HfO₄Zr (P2₁, #4), Rh incorporated on the Zr sublattice (RhZr), ordered alloy
functional: r²SCAN
remark: the spin is unsure
unpaired-spin count for q = -3: 0.0
unpaired-spin count for q = -5: 0.0
μ_Rh in the PAW sphere at defect charge state q = +3: 0.56 μ_B
μ_Rh in the PAW sphere at defect charge state q = +2: 1.36 μ_B
μ_Rh in the PAW sphere at defect charge state q = +1: 1.10 μ_B
μ_Rh in the PAW sphere at defect charge state q = 0: 0.69 μ_B

the reaction BH3* → BH2* + H* on Mo(321) precovered with 6.3 I per nm², 1.11 nm² cell
functional: rev-vdW-DF2
remark: this method missed its lab check on clean surfaces' barriers; any barrier to entering the layer is left out
transition-state energy relative to the gas-phase reactant: -2.06 eV

wurtzite OZn, pair made of Li incorporated on the Zn sublattice and Li incorporated on the Zn sublattice (LiZn–LiZn), lowest-energy configuration for each charge state
functional: HSE
remark: not checked against measurements
defect level E(0/-1) − E_v, hydrostatic strain with ΔV/V₀ = -1.5%: 0.616 eV
defect level E(0/-1) − E_v, hydrostatic strain with ΔV/V₀ = +1.5%: 0.766 eV
ε(0/-1) − E_VBM at -2% biaxial (001) strain: 0.594 eV
ε(0/-1) − E_VBM at +2% biaxial (001) strain: 0.802 eV
(0/-1) charge transition level above the VBM at -1% strain under uniaxial stress along [100], most favorable defect orientation: 0.700 eV
(0/-1) charge transition level above the VBM at +1% strain under uniaxial stress along [100], most favorable defect orientation: 0.718 eV

a-GaZnO (Ga:Zn = 1:1), O atom (bonded to 2 Ga and 1 Zn at 1.82 to 1.91 Å), quenched sample no. 5, free of defects
functional: r²SCAN
remark: such values missed their lab check; a learned potential made the glass
¹⁷O quadrupole coupling constant (C_Q): 5.10 MHz
electric-field-gradient (EFG) asymmetry η: 0.27

monolayer α-In₂Se₃-type In₂SSe₂ whose planes run S, In, Se, In, Se from the bottom, ref. polar phase with the 4-coordinated metal on the bottom, AbCaB stacking with both metals 6-coordinated and the central anion centred, polar-phase lattice constant
functional: r²SCAN
remark: not checked against measurements
relative energy (polar phase set to zero): 84.56 meV per 5-atom cell

dangling bond on an N atom bonded to three Ga, near Si₃N₄/polar-GaN interfaces, 0.8 Å into the GaN from interface 2, the N face, (000-1), of GaN against Si3N4, total charge 0, reaction: N• + H2 → N-H + H
functional: r2SCAN+rVV10
remark: one path at one site in one model; not checked against measurements
total-energy change from separated reactants to separated products: -0.14 eV

amorphous In-Zn oxide (In:Zn = 5:1), O atom (bonded to 3 In; 3.91 Å from the defect) (the lower in coupling of 2 such) at interstitial H (charge -1; as a hydroxyl; nearest metals In at 2.5 Å, In at 2.6 Å, In at 2.6 Å, In at 2.8 Å and In at 2.9 Å)
functional: HSE06 on r2SCAN geometries
remark: such values missed their lab check; a learned potential made the glass; it may ionize in a larger cell; metals trap two of the electrons, and in HSE06 such forms are almost never as stable as charge +1
¹⁷O quadrupole coupling constant (C_Q): 5.19 MHz

gaseous NbCl5(thf), name: pentachloro(tetrahydrofuran)niobium
functional: ωB97M-V//ωB97X-D3(BJ)
ΔE_relax (cation, neutral geometry → cation geometry): -1.04 eV
ΔE for anion relaxation from the neutral equilibrium structure: -0.38 eV

Ir(111) (clean surface), ordered monolayer of the alkyne C8H6 (R-C≡CH → RCC* + ½ H2, R = phenyl), Γ = 4.49 molecules nm⁻², 2/cell
functional: rev-vdW-DF2
remark: this kind of calculation missed its lab check
monolayer thickness (top atom of the uncoated surface to top atom of the molecules, excluding H): 6.0 Å

Pt(111) (clean surface), ordered monolayer of the carboxylic acid C12H24O3 (R-COOH → RCOO* + ½ H2, R = 11-hydroxyundecyl)
functional: optB88-vdW on rev-vdW-DF2 geometries
remark: this kind of calculation missed its lab check
most stable coverage by energy per molecule (among 3.75, 4.28 and 5): 4.28 molecules/nm²

CH₂CH₂OH on the hfac-covered Rh(111) surface (1.3 hfac nm⁻²), 1.57 nm² cell, hfac: hexafluoroacetylacetonate
functional: r2SCAN+rVV10//rev-vdW-DF2
remark: the same calculation in rev-vdW-DF2 missed its lab check on clean surfaces; the slab's lower magnetic state isn't used; the clean surface's cell may differ in width
change in adsorption energy relative to the clean surface (positive = weaker binding): -0.36 eV

a-InGaZnO (In:Ga:Zn = 1:2:1), O atom (bonded to 2 In and 1 Ga at 1.82 to 2.16 Å), quenched sample no. 7, free of defects
functional: r²SCAN
remark: such values missed their lab check; a learned potential made the glass
¹⁷O quadrupole coupling constant (C_Q): 5.34 MHz
electric-field-gradient (EFG) asymmetry η: 0.46

zinc blende AsGa (F-43m, #216), interstitial N atom (Nᵢ), μ_tot(q = +1) = 0 μB, μ_tot(q = 0) = 1 μB, q = +1 in a metastable atomic configuration
functional: HISS + one-dimensional multiphonon theory with HSE06 coupling
remark: such values missed their lab check badly, and real capture can be far faster
hole capture cross section by direct multiphonon emission at 300 K for the defect in charge state 0: 3e-15 cm²

K substituting for Au at the Σ7 (321)[-111] symmetric tilt grain boundary in fcc Au, 0 K tensile test normal to the grain boundary with no lateral cell relaxation, one K atom for every 0.32 nm² of boundary, 44-site bicrystal model measuring 5.1 Å in its narrowest direction with a boundary every 12 Å
functional: GGA-PBEsol
remark: not checked against measurements; the boundary with K gave way in part first, so it may depend much on the loading steps; less sure, as a step didn't converge
change in ideal tensile strength relative to the clean grain boundary: -39.9 %

Ba-doped polar orthorhombic Hf₀.₅Zr₀.₅O₂ (Pca2₁) with Ba on 6.25% of cation sites and charge-compensating vacancies on 3.12% of O sites, in-plane cell vectors of the polar phase's (111) plane scaled by 0% biaxial strain, own orientation of lowest energy, one special quasi-random Hf₁₅Zr₁₅Ba₂O₆₂ cell
functional: LDA
remark: not checked against measurements
pseudocubic short-axis length: 4.991 Å
intermediate edge length of the pseudocubic cell: 5.066 Å
largest pseudocubic lattice parameter: 5.240 Å

interfacial O-vacancy–NH complex at the amorphous Al₂O₃/β-Ga₂O₃(-201) interface, β-Ga₂O₃, d = 1.1 Å from interface 1
functional: HSE
remark: one site in one model; shallow levels aren't counted; the passivant doesn't stay bonded at the defect; includes a wider rearrangement of the stack
equilibrium charge state for E_F at E_V of β-Ga₂O₃: 2 e
most stable charge state q with Fermi level at the conduction-band minimum of β-Ga₂O₃: 0.00 e

SrZrO₃ perovskite (2 N_O + 1 O vacancy per 8 f.u.), minimum-energy configuration among those sampled, fully optimized, P1 symmetry, a ≤ b ≤ c in pseudocubic notation, monodomain, clamped-cell response at 0 K
functional: r2SCAN+rVV10 with PBEsol's Born charges and ε∞
remark: not checked against measurements; the cell is polar, so this may be a frozen ferroelectric's response
large-signal ε_r (E ∥ b, ±1 MV/cm): 33.7
induced polarization along b at 1 MV/cm (stiffer sense): 2.89 μC/cm2
b-axis energy storage density (ESD) at 1 MV/cm in the stiffer sense: 1.43 J/cm³
change in polarization on applying 1 MV/cm along the softer of the ±b directions: 2.90 μC/cm2
energy storage density at 1 MV/cm along b, in the softer direction: 1.45 J/cm³

electron-impact ion-pair formation from the gas-phase NbF₅–pyridine adduct, giving NbF₄(py)⁺ and the F⁻ anion with the electron scattered, py: pyridine
functional: r2SCAN-D4//ωB97X-D3(BJ)
remark: not checked against measurements
thermochemical threshold E_th(0 K): 8.87 eV

a-InGaO (In:Ga = 1:5), O atom (bonded to 3 Ga; 1.90 Å from the defect) at interstitial H (charge -1; as a hydroxyl; nearest metals Ga at 2.3 Å, Ga at 2.5 Å, Ga at 2.6 Å, Ga at 2.7 Å and Ga at 2.9 Å)
functional: r²SCAN
remark: not checked against measurements; a learned potential made the glass; metals trap two of the electrons, and in HSE06 such forms are almost never as stable as charge +1; includes a lasting rearrangement of the glass; without the cell's charged background, about 0.2 eV higher per unit of positive charge; with the core hole its sign may differ
initial-state O 1s binding energy relative to the average for oxygen in the defect-free film: -0.72 eV
defect-induced initial-state shift in the O 1s binding energy of the same atom: -0.93 eV

S out-diffusion at the Al-terminated γ-TiAl(110) surface, indices of the four-atom cell, 1.5 S atoms/nm², from its most stable site 2.15 to 5 Å deep to that up to 2.15 Å deep
functional: rev-vdW-DF2 + harmonic transition-state theory
remark: not checked against measurements; metastable, as a structure with a displaced host atom lies lower
log10 k (k in s⁻¹) at 200 °C: -5.2
log10 k (k in s⁻¹) at 300 °C: -2.0
log10 k (k in s⁻¹) at 400 °C: 0.3

gas-phase dissociative ionization e⁻ + LaCl2(OtBu) → LaCl2⁺ + OtBu + 2 e⁻
functional: B2GP-PLYP-D3(BJ)//ωB97X-D3(BJ)
remark: not checked against measurements
thermochemical threshold E_th(0 K): 11.07 eV

gaseous Cr(CO)4(NMe3), name: tetracarbonyl(trimethylamine)chromium
functional: G0W0@ωB97X-D3(BJ)//ωB97X-D3(BJ)
remark: not checked against measurements
binding energy of occupied level 1, counted from the highest, with levels of like energy grouped: 7.1 eV
binding energy of occupied level 2, counted from the highest, with levels of like energy grouped: 7.3 eV
binding energy of occupied level 3, counted from the highest, with levels of like energy grouped: 11.0 eV
binding energy of occupied level 4, counted from the highest, with levels of like energy grouped: 13.2 eV
binding energy of occupied level 5, counted from the highest, with levels of like energy grouped: 13.3 eV
binding energy of occupied level 6, counted from the highest, with levels of like energy grouped: 13.7 eV

OH-saturated Si(111), one OH per top Si, one impact of a neutral 25 eV Ar atom, incident along the normal, aimed at a point 0.1 Å from the highest Si atom, on a line that passes 0.70 Å from H 2.1 Å above the top and 0.18 Å from O 1.7 Å above the top, slab at 0 K, at the moment of the greatest force on the projectile
functional: r²SCAN
remark: not checked against measurements; one trajectory, not a mean
potential energy relative to the slab at rest and the projectile at infinity: 11.01 eV

4H-CSi, pair made of B incorporated on the Si sublattice and S incorporated on the C sublattice (BSi–SC), lowest-energy configuration for each charge state
functional: HSE
remark: not checked against measurements
lowest eigenvalue of the elastic dipole tensor in charge state 0 (positive for lattice expansion): 2.8 eV
median of the three elastic dipole tensor eigenvalues for the defect with charge 0 (positive when the crystal tends to expand): 4.1 eV
highest principal component of the elastic dipole tensor, P_max (charge state 0, positive for expansion of the host): 6.3 eV

α-cristobalite SiO2(101) with 2.4 OSiMe3 and 2.4 OH per nm², C atom (bonded to 3 H and Al) of intact adsorbed AlMeCl2, coverage 0.61 per nm²
functional: HSE06 ΔSCF on r2SCAN+rVV10 geometries
remark: not checked against measurements; one of several forms of this termination
core-level C 1s binding-energy shift (relative to C bonded to 3 H and Al in gaseous AlMeCl2): -2.06 eV

surface reaction TiF₄* + SiI₃* → TiF₃* + SiFI₃* on an Si-terminated (021) slab of C49-TiSi₂ (axes a < c < b)
functional: rev-vdW-DF2
remark: this method missed its lab check; the surface itself rearranges; an adsorbate has partly split; further bonds break past the saddle
transition-state energy relative to the separately adsorbed reactants: 0.60 eV

amorphous In-Ga-Zn oxide (In:Ga:Zn = 1:1:2), Zn atom (bonded to 4 O at 1.94 to 2.20 Å), defect-free, quenched sample 7
functional: r²SCAN
remark: such values missed their lab check; a learned potential made the glass
nuclear quadrupole coupling constant C_Q of ⁶⁷Zn: 29.8 MHz
electric-field-gradient (EFG) asymmetry η: 0.32

N-terminated rock-salt TaN(111) / C54 TiSi2(001) junction, bottom → top, 7:3 surface cells, max. strain 0.3%, θ = 18° between close-packed rows of successive crystals, axes a < b < c
functional: r2SCAN + Landauer transport
remark: this method missed its lab check on sharp joins of pure metals; an idealized interface; a layer is distorted or partly rebuilt
AR: 2.46 fΩ m²
mean R for electrons entering the interface from the upper TiSi₂: 49.7 %
Landauer–Büttiker conductance per unit area: 0.2719 ×10¹⁵ S/m²

bilayer of a-ZrO₂ on top of a-Al₂O₃, O atom (bonded to 3 Zr at 2.02 to 2.15 Å; 2.8 Å from the defect's centre; 4.3 Å into the amorphous ZrO2 from the interface) at an O vacancy (charge +2; 5.6 Å into the amorphous ZrO2 from the interface) in a stack
functional: PBEsol ΔSCF on HSE06 geometries
remark: atoms' shifts narrowly missed their lab check; one small model of the interface; includes a wider rearrangement of the stack
defect-induced shift in the O 1s binding energy of the same atom: 0.37 eV
initial-state term of ΔE_B(O 1s) relative to the same atom in the defect-free model: 0.39 eV
O 1s ΔBE, final-state part (with defect minus without, same atom): -0.02 eV

wurtzite AlN, pair made of B incorporated on the Al sublattice and Hf incorporated on the Al sublattice (BAl–HfAl), charge -1, C1 symmetry, atom: the defect's B, with 3 N, 1 Al and 1 Hf as neighbours
functional: HSE06 at r2SCAN's lattice
remark: the ground state's spin is unsure
Einstein frequency along the stiffest axis (all other atoms fixed): 724 1/cm

Al(CH₃CH(CH₂)CH₃)2F surface species on the Al-terminated (10-11) facet of Ni₂Al₃
functional: rev-vdW-DF2
d_min(Al_ads-Al_surf): 2.65 Å
minimum adsorbate–surface F–Al distance: 1.84 Å
internal Al-C bond length of the adsorbate: 2.00 Å
C-C bond length of the adsorbed species: 1.53 Å
internal Al-F bond length of the adsorbate: 1.90 Å

bare (010) β-Ga₂O₃, Zr atom (in Cl3Zr; bonded to 3 Cl, and to 3 O of the surface) of reacted ZrCl4 (split into Cl3Zr (on Ga and O) and Cl (on Ga)), coverage = 0.73/nm2
functional: PBEsol ΔSCF on r2SCAN+rVV10 geometries
remark: not checked against measurements; the surface is metastable, as it has a lower form; other products may be lower; less sure for a transition metal in a compound
E_B(Zr 3d5/2) − E_B(Zr 3d5/2 of Zr bonded to 4 Cl in gas-phase ZrCl₄): -1.84 eV